Mo in Im-3m, B-H pair (interstitial B and interstitial H), 108-site supercell, 3.10 Å apart, sharing 1 host neighbour, B beside 6 Mo, H beside 4 Mo
functional: PBEsol on rescaled r2SCAN geometries
remark: not checked against measurements
binding energy (positive for attraction): -0.020 eV

Ru in P63/mmc, C-O pair (interstitial C and interstitial O), 96-site supercell, 3.16 Å apart, sharing 1 host neighbour, C beside 6 Ru, O beside 4 Ru
functional: PBEsol on rescaled r2SCAN geometries
remark: not checked against measurements; may not be converged with the cell's size
binding energy (positive for attraction): -0.168 eV

metallic rhodium in Fm-3m, N-N pair (interstitial N), supercell, N_sites = 108
functional: RPBE on rescaled r2SCAN geometries
remark: not checked against measurements
E_bind for the most energetically favourable geometry found (positive if bound): -0.012 eV

copper in Fm-3m, Ni-F pair (Ni on Cu's site and F on Cu's site), 108-site supercell, 3.00 Å apart on lattice sites 2.53 Å apart, no shared host neighbours
functional: PBEsol on rescaled r2SCAN geometries
remark: the same calculation in r2SCAN missed its lab check on indium's pairs in Cu and Ag
binding energy (positive for attraction): -0.120 eV